* Fe2Ni5 [R-3m]: EAM (force field) frequency of the lowest Γ-point optical mode (negative values denote imaginary frequencies) 58.09 1/cm
* cubic O4 Ru3 [Fd-3m]: CHGNet 0.3.0 (machine-learned potential) frequency of the lowest Γ-point optical mode (negative values denote imaginary frequencies) -99.11 1/cm
* W2MoSi6 [C2/m], +1% biaxial strain in the (010) plane: DFT (r2SCAN) frequency of the lowest Γ-point optical mode (negative values denote imaginary frequencies) 129.2 1/cm
* orthorhombic Al1 As1 Ga1 Sb1 [Pmm2], -2% biaxial strain in the (001) plane: DFT (LDA) frequency of the lowest Γ-point optical mode (negative values denote imaginary frequencies) 61.77 1/cm